DFT results

Q: What does r2SCAN give for an In atom (bonded to 5 O at 2.06 to 2.28 Å) in non-crystalline In-Zn oxide of metal composition In:Zn = 2:1 (defect-free, melt-quenched sample 5) (remark: such values missed their lab check, which had only other elements; a learned potential made the glass)?
A: The C_Q(¹¹⁵In) is -212 MHz and the EFG asymmetry parameter η is 0.63.

Q: What does HSE06 on r2SCAN geometries give for an In atom (bonded to 5 O; 3.43 Å from the defect) at an O vacancy holding two H (charge +2; as one H on metal and a hydroxyl; the missing O was bonded to 2 In and 1 Ga; nearest metals Ga at 1.8 Å, In at 2.0 Å, In at 2.3 Å, In at 3.2 Å and In at 3.5 Å) in amorphous 10:1:1 indium-gallium-zinc oxide (remark: such values missed their lab check, which had only other elements; a learned potential made the glass)?
A: The C_Q(¹¹⁵In) is -151 MHz.

Q: What does HSE06 on r2SCAN geometries give for an In atom (neighbours O at 2.05, 2.08, 2.15, 2.43 and 2.45 Å; H at 1.90 Å; nearest metal In at 3.13 Å; 1.9 Å from the defect) at an O vacancy holding one H (charge +1; as H on metal; the missing O was bonded to 4 In; nearest metals In at 2.0 Å, In at 2.3 Å, In at 2.5 Å, In at 2.9 Å and Zn at 3.4 Å) in non-crystalline In-Zn oxide of metal composition In:Zn = 5:1 (remark: such values missed their lab check, which had only other elements; a learned potential made the glass)?
A: The C_Q(¹¹⁵In) is 182 MHz and the EFG asymmetry parameter η is 0.76.

Task: estimate the HSE06 on r2SCAN geometries result for an In atom (with a share of the trapped electrons; neighbours O at 2.16, 2.21, 2.24 and 2.25 Å; nearest metal Zn at 2.88 Å; 3.12 Å from the defect) at interstitial H (charge -1; as a hydroxyl; nearest metals Zn at 2.4 Å, Zn at 2.4 Å, In at 2.6 Å, In at 2.7 Å and Zn at 2.7 Å) in non-crystalline In-Zn oxide of metal composition In:Zn = 1:2 (remark: such values missed their lab check, which had only other elements; a learned potential made the glass; it may ionize in a larger cell; metals trap two of the electrons, and in HSE06 such forms are almost never as stable as charge +1; includes a lasting rearrangement of the glass; the sign means little, as η is near 1).
Answer: C_Q(¹¹⁵In) 266 MHz and EFG asymmetry parameter η 0.85

Task: estimate the r2SCAN result for an In atom (bonded to 5 O; 3.67 Å from the defect) at an O vacancy holding two H (charge +2; as one H on metal and a hydroxyl; the missing O was bonded to 4 In; nearest metals In at 2.2 Å, In at 2.2 Å, In at 2.2 Å, In at 2.7 Å and In at 3.8 Å) in non-crystalline In-Ga oxide of metal composition In:Ga = 3:1 (remark: such values missed their lab check, which had only other elements; a learned potential made the glass).
Answer: C_Q(¹¹⁵In) 231 MHz and EFG asymmetry parameter η 0.62

Q: What does r2SCAN give for an In atom (bonded to 5 O; 3.96 Å from the defect) at an O vacancy (charge 0; the missing O was bonded to 3 Ga; nearest metals Ga at 1.5 Å, Ga at 1.6 Å, Ga at 2.4 Å, In at 3.4 Å and Ga at 3.4 Å) in amorphous In-Ga oxide (In:Ga = 1:1) (remark: such values missed their lab check, which had only other elements; a learned potential made the glass; the sign means little, as η is near 1)?
A: The C_Q(¹¹⁵In) is 193 MHz and the EFG asymmetry parameter η is 0.93.

Task: estimate the r2SCAN result for an In atom (bonded to 6 O at 2.10 to 2.25 Å) in amorphous In-Ga-Zn oxide (In:Ga:Zn = 2:3:1) (defect-free, quenched sample 3) (remark: such values missed their lab check, which had only other elements; a learned potential made the glass).
Answer: C_Q(¹¹⁵In) -143 MHz and EFG asymmetry parameter η 0.36

Q: What does r2SCAN give for an In atom (with a share of the trapped electrons; neighbours O at 2.15, 2.15, 2.23, 2.25 and 2.33 Å; nearest metal In at 3.07 Å; 2.63 Å from the defect) at interstitial H (charge -1; as a hydroxyl; nearest metals In at 2.6 Å, In at 2.6 Å, Ga at 2.8 Å, Ga at 2.9 Å and In at 2.9 Å) in non-crystalline In-Ga oxide of metal composition In:Ga = 2:1 (remark: such values missed their lab check, which had only other elements; a learned potential made the glass; it may ionize in a larger cell; metals trap two of the electrons, and in HSE06 such forms are almost never as stable as charge +1; includes a lasting rearrangement of the glass)?
A: The C_Q(¹¹⁵In) is 140 MHz and the EFG asymmetry parameter η is 0.44.

Q: What does LAK on r2SCAN geometries give for an In atom (bonded to 5 O; 3.01 Å from the defect) at interstitial H (charge -1; as H on metal; nearest metals In at 1.9 Å, In at 2.0 Å, In at 3.0 Å, Zn at 3.5 Å and Zn at 3.6 Å) in amorphous 2:1:3 indium-gallium-zinc oxide (remark: such values missed their lab check, which had only other elements; a learned potential made the glass; usually not the lowest form at this charge; includes a lasting rearrangement of the glass; the sign means little, as η is near 1)?
A: The C_Q(¹¹⁵In) is -196 MHz.

Task: estimate the HSE06 on r2SCAN geometries result for an In atom (bonded to 6 O at 2.11 to 2.30 Å) in amorphous 3:1:1 indium-gallium-zinc oxide (defect-free, melt-quenched sample 7) (remark: such values missed their lab check, which had only other elements; a learned potential made the glass).
Answer: C_Q(¹¹⁵In) 192 MHz

Q: What does r2SCAN give for an In atom (neighbours O at 2.06, 2.08, 2.18, 2.18 and 2.23 Å; nearest metal Ga at 3.12 Å; 1.93 Å from the defect) at an O vacancy (charge +2; the missing O was bonded to 1 In and 2 Ga; nearest metals In at 1.9 Å, Ga at 2.0 Å, Ga at 2.6 Å, Ga at 2.7 Å and In at 3.3 Å) in non-crystalline In-Ga oxide of metal composition In:Ga = 1:5 (remark: such values missed their lab check, which had only other elements; a learned potential made the glass; includes a lasting rearrangement of the glass; the sign means little, as η is near 1)?
A: The C_Q(¹¹⁵In) is 213 MHz and the EFG asymmetry parameter η is 0.94.

Task: estimate the r2SCAN result for an In atom (bonded to 5 O; 3.84 Å from the defect) at an O vacancy with one H 2.1 Å away (charge -1; as H on metal; the missing O was bonded to 2 In and 2 Zn; the metals nearest to the vacant site are Zn at 1.7 Å, In at 2.0 Å, Zn at 2.3 Å, In at 2.6 Å and Zn at 2.6 Å) in non-crystalline In-Zn oxide of metal composition In:Zn = 1:3 (remark: such values missed their lab check, which had only other elements; a learned potential made the glass; it may ionize in a larger cell; metals trap two of the electrons, and in HSE06 such forms are almost never as stable as charge +1).
Answer: C_Q(¹¹⁵In) -129 MHz and EFG asymmetry parameter η 0.68

Q: What does HSE06 on r2SCAN geometries give for an In atom (bonded to 6 O at 2.05 to 2.42 Å) in amorphous 2:1:2 indium-gallium-zinc oxide (defect-free, melt-quenched sample 7) (remark: such values missed their lab check, which had only other elements; a learned potential made the glass)?
A: The C_Q(¹¹⁵In) is -170 MHz.

Task: estimate the r2SCAN result for an In atom (bonded to 4 O; to 5 O without the defect; 2.91 Å from the defect) at an O vacancy holding one H (charge +1; as H on metal; the missing O was bonded to 1 In, 1 Ga and 1 Zn; nearest metals Zn at 2.0 Å, Ga at 2.0 Å, In at 2.9 Å, Ga at 3.1 Å and Ga at 3.2 Å) in amorphous 1:2:1 indium-gallium-zinc oxide (remark: such values missed their lab check, which had only other elements; a learned potential made the glass; the sign means little, as η is near 1).
Answer: C_Q(¹¹⁵In) -184 MHz and EFG asymmetry parameter η 0.99

Task: estimate the LAK on r2SCAN geometries result for an In atom (bonded to 5 O; to 6 O without the defect; 2.81 Å from the defect) at an O vacancy (charge +2; the missing O was bonded to 2 In and 2 Zn; nearest metals Zn at 2.1 Å, Zn at 2.2 Å, In at 2.3 Å, In at 2.8 Å and In at 3.3 Å) in non-crystalline In-Zn oxide of metal composition In:Zn = 1:1 (remark: such values missed their lab check, which had only other elements; a learned potential made the glass).
Answer: C_Q(¹¹⁵In) 187 MHz

Q: What does r2SCAN give for an In atom (bonded to 6 O; 3.66 Å from the defect) at interstitial H (charge -1; as H on metal; nearest metals In at 1.8 Å, Ga at 2.0 Å, Zn at 2.0 Å, Ga at 2.8 Å and Ga at 3.1 Å) in amorphous 3:2:1 indium-gallium-zinc oxide (remark: such values missed their lab check, which had only other elements; a learned potential made the glass; usually not the lowest form at this charge)?
A: The C_Q(¹¹⁵In) is -138 MHz and the EFG asymmetry parameter η is 0.82.

Task: estimate the LAK on r2SCAN geometries result for an In atom (bonded to 5 O; to 6 O without the defect; 2.53 Å from the defect) at an O vacancy (charge 0; the missing O was bonded to 1 In and 3 Zn; nearest metals Zn at 1.5 Å, Zn at 2.0 Å, Zn at 2.4 Å, In at 2.5 Å and Zn at 3.1 Å) in non-crystalline In-Zn oxide of metal composition In:Zn = 1:5 (remark: such values missed their lab check, which had only other elements; a learned potential made the glass).
Answer: C_Q(¹¹⁵In) 230 MHz

Q: What does LAK on r2SCAN geometries give for an In atom (bonded to 6 O; 3.48 Å from the defect) at interstitial H (charge -1; as H on metal; nearest metals In at 1.8 Å, In at 2.0 Å, In at 3.1 Å, In at 3.2 Å and In at 3.2 Å) in am-In2O3 (remark: such values missed their lab check, which had only other elements; a learned potential made the glass; usually not the lowest form at this charge)?
A: The C_Q(¹¹⁵In) is 165 MHz.

Q: What does r2SCAN give for an In atom (bonded to 5 O at 2.03 to 2.24 Å) in amorphous 5:1:3 indium-gallium-zinc oxide (defect-free, melt-quenched sample 6) (remark: such values missed their lab check, which had only other elements; a learned potential made the glass)?
A: The C_Q(¹¹⁵In) is -320 MHz and the EFG asymmetry parameter η is 0.67.

Q: What does r2SCAN give for an In atom (bonded to 5 O; 3.37 Å from the defect) at an O vacancy with one H 4.1 Å away (charge -1; as H on metal; the missing O was bonded to 3 In and 1 Ga; the metals nearest to the vacant site are In at 1.6 Å, In at 1.7 Å, In at 2.5 Å, In at 3.3 Å and In at 3.4 Å) in amorphous In-Ga-Zn oxide (In:Ga:Zn = 4:1:1) (remark: such values missed their lab check, which had only other elements; a learned potential made the glass; it may ionize in a larger cell; metals trap two of the electrons, and in HSE06 such forms are almost never as stable as charge +1)?
A: The C_Q(¹¹⁵In) is 177 MHz and the EFG asymmetry parameter η is 0.65.

Q: What does r2SCAN give for an In atom (bonded to 5 O; 3.73 Å from the defect) at an O vacancy holding one H (charge +1; as H on metal; the missing O was bonded to 2 In and 2 Zn; nearest metals Zn at 2.0 Å, In at 2.1 Å, In at 2.1 Å, Ga at 3.7 Å and Ga at 3.7 Å) in amorphous In-Ga-Zn oxide (In:Ga:Zn = 5:1:6) (remark: such values missed their lab check, which had only other elements; a learned potential made the glass; includes a lasting rearrangement of the glass)?
A: The C_Q(¹¹⁵In) is -67 MHz and the EFG asymmetry parameter η is 0.71.

Task: estimate the r2SCAN result for an In atom (bonded to 5 O at 2.05 to 2.15 Å) in amorphous 1:3:2 indium-gallium-zinc oxide (defect-free, melt-quenched sample 8) (remark: such values missed their lab check, which had only other elements; a learned potential made the glass).
Answer: C_Q(¹¹⁵In) 285 MHz and EFG asymmetry parameter η 0.41

Q: What does r2SCAN give for an In atom (bonded to 5 O; 3.40 Å from the defect) at interstitial H (charge -1; as a hydroxyl; nearest metals Ga at 2.3 Å, Zn at 2.6 Å, In at 2.7 Å, Ga at 2.8 Å and In at 2.8 Å) in amorphous 3:1:2 indium-gallium-zinc oxide (remark: such values missed their lab check, which had only other elements; a learned potential made the glass; it may ionize in a larger cell; metals trap two of the electrons, and in HSE06 such forms are almost never as stable as charge +1)?
A: The C_Q(¹¹⁵In) is 234 MHz and the EFG asymmetry parameter η is 0.42.